tetragonal CaSc2 in P4/nmm was studied in r²SCAN, where its electrons per atom (filled shells, Sc 3d) equals 1.9 and its band centre from the Fermi level (filled shells, Sc 3d) equals -0.79 eV. tetragonal Mg5Rh2Ir in I4/mmm was studied in r²SCAN, where its permittivity at 633 nm (ε1) equals -8.8 and its permittivity at 633 nm (ε2) equals 20. Within r²SCAN+rVV10, rhombohedral FrKBr2 in R-3m is found to have a nearest neighbours (K–Br) of 3.31 Å and a nearest neighbours (Fr–Br) of 3.65 Å. Within r²SCAN+rVV10, the 121Sb Mössbauer effect in tetragonal Np2AuSb4 in P-4m2 is found to have a mean isomer shift against InSb of -0.25 mm/s. Within r²SCAN+U, monoclinic K3NpCl7 in Cm is found to have a site moments (Np) of 2.89 μB. Within r²SCAN+U, orthorhombic Cs2TiF5 in Pmmm is found to have an energy above hull of 0.0 meV/atom and a density of 3.79 g/cm³. Hf4SnSb7 in Pm was studied in r²SCAN, where its plasma frequency equals 2.40 eV, its rms Fermi velocity equals 4.39 ×10⁵ m/s, its resistivity times mean free path equals 40.0 ×10⁻¹⁶ Ω m², its lowest plasma frequency equals 0.98 eV, its highest plasma frequency equals 3.17 eV and its resistivity times mean free path along best axis equals 24.3 ×10⁻¹⁶ Ω m². trigonal MgVAsO6 in P-31c was studied in r²SCAN, where its distance to the next valence band equals 0.01 eV. tetragonal Na4US5 in I4/m was studied in r²SCAN, where its distance to the next valence band equals 0.12 eV. BaFeI4 in I4122 was studied in r²SCAN+U+rVV10, where its nearest neighbours (Fe–I) equals 2.64 Å and its nearest neighbours (Ba–I) equals 3.48 Å. Within r²SCAN, cubic MoMnFe4 in F-43m is found to have a unscreened plasma energy of free electrons of 3.56 eV, a lowest plasmon of 9.73 eV, a sunlight absorbed by an opaque piece of 39 %, a daylight through a 10 nm film of 14 % and a mean interband ε2 from 800 to 2500 nm of 41. trigonal PbMgZnF6 in P-31c was studied in r²SCAN shifted to the HSE06 gap, where its refractive index at long wavelengths equals 1.57, its electronic permittivity equals 2.48, its refractive index at 589 nm equals 1.59, its birefringence at long wavelengths equals 0.005, its birefringence at 589 nm equals 0.006 and its Abbe number equals 48. monoclinic Y3AmS6 in P21/m was studied in r²SCAN, where its net moment equals 0.60 μB/atom. Within r²SCAN, monoclinic CeTi2O6 in C2/c is found to have a bulk over shear modulus of 2.47, a longitudinal sound speed of 6.62 km/s, a transverse sound speed of 3.39 km/s, a mean sound speed of 3.80 km/s, a Debye temperature of 497 K and a minimum lattice thermal conductivity of 1.4 W/(m K). Within r²SCAN, triclinic V2Pd3Au2 in P-1 is found to have a states at Fermi level with spin-orbit coupling of 0.71 per eV per atom. Within r²SCAN, cubic AlZr4S8 in F-43m is found to have a net moment of 0.00 μB/atom.